We ran DFT-r2SCAN on Na4B2O5 [C2/c] and found that its computed Eg is 4.23 eV.

We ran DFT-HSE06 on triclinic WSeBr [P-1] and found that its computed Eg is 0.90 eV.

We ran HSE06+D3 on InOCl [P4/nmm] and found that its computed Eg is 1.55 eV.

We ran DFT-HSE06 on monoclinic PbAlF5 [P2/c] and found that its computed Eg is 7.00 eV.

We ran DFT-r2SCAN on tetragonal BaRu2B2 [I4/mmm] and found that its computed Eg is 0.00 eV.

We ran optB86b-vdW on monoclinic NbS3 [P21/m] and found that its computed Eg is 0.00 eV. Experimentally, NbS3 (type II, P21/m) has a band gap of 0.38 eV (Peierls (CDW) gap 2Δ, below the Peierls transition, resistivity).

We ran DFT-HSE06 on trigonal ZnHTe [P3m1] and found that its computed Eg is 2.11 eV.

We ran DFT-PBE on β-ZrSi and found that its computed Eg is 0.00 eV. In experiments on ZrSi (B27, Pnma), the band gap is 0 eV (metallic, no gap).